Simulation summary

Within HSE06+D3, In4Ga2Se5S (P3m1) (+2.4% uniaxial strain along [1-100], other dimensions held) (remark: doubtful: a control may not isolate what it is meant to, or may not be quite as described) is found to have an electron effective mass of 0.15 m_e.
BaLi4As2 (R-3m, #166) (on the lattice of BaLi4Sb2) was studied in r²SCAN+rVV10, where its electron effective mass equals 0.45 m_e.
Within rVV10, C26H8Br2F14N2O4 (P-1, #2) (remark: doubtful: two programs disagree under rVV10) is found to have an electron effective mass of 3.39 m_e.
Within GLLB-SC, Be4CdS5 (P3m1, #156) is found to have an electron effective mass of 0.98 m_e.